Computed values

| crystal | symmetry | functional | result |
|---|---|---|---|
| Ti$_{3}$Si | Cmcm, orthorhombic | r²SCAN | Drude plasma frequency 1.72 eV; v$_{F}$,rms 2.10 ×10⁵ m/s; bulk resistivity × electron mean free path 37.9 ×10⁻¹⁶ Ω m²; smallest principal plasma frequency 1.59 eV; ħω_p (max) 1.93 eV; best-axis ρλ 30.5 ×10⁻¹⁶ Ω m² |
| MnRh | Cmmm, orthorhombic | r²SCAN | Drude plasma frequency 3.99 eV; v$_{F}$,rms 3.43 ×10⁵ m/s; bulk resistivity × electron mean free path 12.6 ×10⁻¹⁶ Ω m²; smallest principal plasma frequency 2.98 eV; ħω_p (max) 4.49 eV; best-axis ρλ 9.78 ×10⁻¹⁶ Ω m² |
| Rb4LiCd3F12 | Im-3m | r²SCAN | Drude plasma frequency 1.17 eV; v$_{F}$,rms 1.75 ×10⁵ m/s; bulk resistivity × electron mean free path 66.7 ×10⁻¹⁶ Ω m²; degree of transport spin polarisation -100 % |
| RaHg5 | P6/mmm | r²SCAN | Drude plasma frequency 4.39 eV; v$_{F}$,rms 7.65 ×10⁵ m/s; bulk resistivity × electron mean free path 21.3 ×10⁻¹⁶ Ω m²; smallest principal plasma frequency 3.45 eV; ħω_p (max) 4.79 eV; best-axis ρλ 18.9 ×10⁻¹⁶ Ω m² |